At the DD-PBE0 on HSE06 geometries level, a F substitutional on O neighboring a Nb substitutional on Zr in monoclinic zirconia (charge +1, spin 1/2, on the O site with 3 Zr at a mean 2.09 Å, about C1 symmetry, nucleus: Zr with 7 O at 2.05 to 2.31 Å, 3.5 Å from the atom with the most spin) (remark: not checked against measurements) shows a quadrupole coupling eQVzz/h of ⁹¹Zr of -27.6 MHz.
At the r²SCAN on HSE06 geometries level, an Al substitutional on Hf neighboring a H interstitial defect in ordered Hf0.5Zr0.5O2 (space group Pc) (polar orthorhombic phase, Hf and Zr in alternate (001) planes, charge +1, spin 1/2, about C1 symmetry, nucleus: Zr with 7 O at 2.04 to 2.29 Å, 2.28 Å from the atom with the most spin) (remark: a lower, rearranged state exists) shows a quadrupole coupling eQVzz/h of ⁹¹Zr of -32.8 MHz and a net spin on the atom (in its Voronoi cell) of -0.009 electrons.